Computed values

Task: estimate the r2SCAN+rVV10 result for the added Ni atom (originally bonded to 4 Cl) carrying 2 hfac (the surface has 2 Cl fewer) on NiCl₂(10-14) with a single NiCl₂ unit added (1.44 nm^2 surface supercell) (remark: crowded by its periodic images).
Answer: q_Bader(Ni) 1.31 e, sum of the Bader charges of the ligands -1.40 e, displacement of the Ni atom away from the surface 0.55 Å, shortest surface bond of the Ni atom 2.28 Å and number of remaining Ni–surface bonds 1